crystal, space group, system, functional, remark, result
Ca2AuMg, P4/mmm, -, GGA-PBEsol, -, E_f -0.36 eV per atom
Co3N, P6322, "+1.5% uniaxial strain along [0001], other dimensions held", r²SCAN, -, DOS within ~0.2 eV of E_F 0.953 states/eV per atom; spin polarization near E_F -73.26 %; largest local magnetic moment (spin contribution) 1.332 μB; E_strained − E_unstrained 2.129 meV atom⁻¹; tension-positive uniaxial stress 4.645 GPa
CdZn2SeS2, Cc, -, LDA, doubtful: it includes the strain energy of another functional's geometry, "E_mix (ref. CdZn2Se3 and CdZn2S3, both Cc) 4.684 meV atom⁻¹"
InAl4As4Bi, R3m, -, PET-MAD-S 1.6+D3(BJ) (machine-learned potential), without LO-TO splitting, maximum zone-center phonon frequency (no LO-TO splitting) 386 cm⁻¹
TlCdAsCl6, P312, on the lattice of TlCdSbCl6, r²SCAN, -, "relative permittivity ε_r (electronic contribution, averaged over directions) 3.516; static refractive index n(0) averaged over directions 1.875; n_e − n_o -0.106"
MgZr4Ag, P4/mmm, -, BEEF-vdW, -, mean atomic volume 22.5 Å³ per atom
MgCdVO4, Cm, -, revPBE0, -, largest local magnetic moment (spin contribution) 0.849 μB
Zr2V3Ir, R-3m, -, GGA-PBEsol, -, E_f -0.44 eV per atom
BaSrBiTaO6, R3, -, r2SCAN+D3(BJ)-ATM, doubtful, directionally averaged hole effective mass (harmonic mean) 0.541 m₀
YAuZnIn, F-43m, on the lattice of ScAuZnIn, r²SCAN, -, electron-phonon mass enhancement parameter λ 0.363; electron mean free path at 300 K 11.18 nm
Lu2NS, P63/mmc, -, LAK, doubtful: it includes the strain energy of another functional's geometry, E_f -1.94 eV per atom
Cs2KMoBrF5, I4mm, -, GGA-PBEsol, -, compression modulus 20 GPa